{"formula": "orthorhombic Ti3Sn", "xc": "DFT (r2SCAN)", "NN Ti–Ti separation [angstrom]": 2.79, "Ti–Sn nearest-neighbor distance [angstrom]": 2.87}
{"formula": "In2RuI8", "sg": "C2/m, monoclinic", "xc": "r2SCAN+rVV10", "Ru–I nearest-neighbor distance [angstrom]": 2.70, "In–I nearest-neighbor distance [angstrom]": 2.71}
{"formula": "Cu3MgFe2O8", "sg": "R-3m, rhombohedral", "xc": "DFT (r2SCAN)", "Fe–O nearest-neighbor distance [angstrom]": 1.86, "Cu–O nearest-neighbor distance [angstrom]": 1.99, "Mg–O nearest-neighbor distance [angstrom]": 2.05}
{"formula": "Nb4GaC3", "sg": "P63/mmc, hexagonal", "xc": "DFT (r2SCAN)", "Nb–C nearest-neighbor distance [angstrom]": 2.17, "Nb–Ga nearest-neighbor distance [angstrom]": 2.85}
{"formula": "AgHg2AlSe4", "sg": "I-42m, tetragonal", "xc": "r2SCAN+rVV10", "Al–Se nearest-neighbor distance [angstrom]": 2.40, "Ag–Se nearest-neighbor distance [angstrom]": 2.64, "Hg–Se nearest-neighbor distance [angstrom]": 2.66}
{"formula": "Cs5Sr", "sg": "Cmmm, orthorhombic", "xc": "DFT (r2SCAN)", "NN Cs–Cs separation [angstrom]": 5.11, "Cs–Sr nearest-neighbor distance [angstrom]": 5.15}
{"formula": "Ba3RuO7", "sg": "P4/mbm", "xc": "DFT (r2SCAN)", "Ru–O nearest-neighbor distance [angstrom]": 1.85, "Ba–O nearest-neighbor distance [angstrom]": 2.68}
{"formula": "Cu5Cr2O10", "sg": "P-1, triclinic", "xc": "DFT (r2SCAN)", "Cr–O nearest-neighbor distance [angstrom]": 1.62, "Cu–O nearest-neighbor distance [angstrom]": 1.89}
{"formula": "stibnite Sb2S3", "sg": "Pnma", "xc": "r2SCAN+rVV10", "Sb–S nearest-neighbor distance [angstrom]": 2.46}
{"formula": "CaTi2O4", "sg": "Cmcm, orthorhombic", "xc": "r2SCAN+U", "Ti–O nearest-neighbor distance [angstrom]": 1.96, "Ca–O nearest-neighbor distance [angstrom]": 2.33}
{"formula": "Ca4Mn2O7", "sg": "Cmce, orthorhombic", "xc": "r2SCAN+U", "Mn–O nearest-neighbor distance [angstrom]": 1.83, "Ca–O nearest-neighbor distance [angstrom]": 2.27}
{"formula": "YFe2O4", "sg": "C2/m", "xc": "r2SCAN+U", "Fe–O nearest-neighbor distance [angstrom]": 1.95, "Y–O nearest-neighbor distance [angstrom]": 2.28}
{"formula": "Sr2SnO4", "sg": "Cmce, orthorhombic", "xc": "DFT (r2SCAN)", "Sn–O nearest-neighbor distance [angstrom]": 2.05, "Sr–O nearest-neighbor distance [angstrom]": 2.41}
{"formula": "CuPt-ordered In2SbAs", "xc": "r2SCAN+rVV10", "In–As nearest-neighbor distance [angstrom]": 2.63, "In–Sb nearest-neighbor distance [angstrom]": 2.77}
{"formula": "DyCoC", "sg": "P42/mmc, tetragonal", "xc": "DFT (r2SCAN)", "Co–C nearest-neighbor distance [angstrom]": 1.81, "Dy–C nearest-neighbor distance [angstrom]": 2.50}
{"formula": "CoCrTe4", "sg": "P2/m, monoclinic", "xc": "r2SCAN+rVV10", "Co–Te nearest-neighbor distance [angstrom]": 2.55, "Cr–Te nearest-neighbor distance [angstrom]": 2.68}
{"formula": "YbSe2", "sg": "P4/nmm, tetragonal", "xc": "DFT (r2SCAN)", "NN Se–Se separation [angstrom]": 2.81, "Yb–Se nearest-neighbor distance [angstrom]": 2.89}
{"formula": "C5H6N3NaO7", "sg": "P21/m", "xc": "r2SCAN+rVV10", "Na–O nearest-neighbor distance [angstrom]": 2.34}
{"formula": "TlAuSe6", "sg": "P-1", "xc": "r2SCAN+rVV10", "NN Se–Se separation [angstrom]": 2.34, "Au–Se nearest-neighbor distance [angstrom]": 2.44, "Tl–Au nearest-neighbor distance [angstrom]": 3.04}
{"formula": "PuIBr", "sg": "C2/m, monoclinic", "xc": "r2SCAN+rVV10", "Pu–Br nearest-neighbor distance [angstrom]": 2.95, "Pu–I nearest-neighbor distance [angstrom]": 3.15}
{"formula": "RuRhZnSn", "sg": "F-43m, cubic", "xc": "DFT (r2SCAN)", "Rh–Sn nearest-neighbor distance [angstrom]": 2.68, "Rh–Zn nearest-neighbor distance [angstrom]": 2.68, "Ru–Zn nearest-neighbor distance [angstrom]": 2.68}
{"formula": "SrSb2F12", "sg": "P-1, triclinic", "xc": "r2SCAN+rVV10", "Sb–F nearest-neighbor distance [angstrom]": 1.85, "Sr–F nearest-neighbor distance [angstrom]": 2.61}
{"formula": "Sr3CuPtO6", "sg": "C2/c, monoclinic", "xc": "DFT (r2SCAN)", "Cu–O nearest-neighbor distance [angstrom]": 1.98, "Pt–O nearest-neighbor distance [angstrom]": 2.03, "Sr–O nearest-neighbor distance [angstrom]": 2.46}
{"formula": "SrNiF6", "sg": "R-3m, rhombohedral", "xc": "DFT (r2SCAN)", "Ni–F nearest-neighbor distance [angstrom]": 1.77, "Sr–F nearest-neighbor distance [angstrom]": 2.65}